{"formula": "BiLi₂NaBr₆", "sg": "R3̄, rhombohedral", "case": "(0001) in-plane biaxial strain of +0.75%", "xc": "r²SCAN", "static permittivity": 12}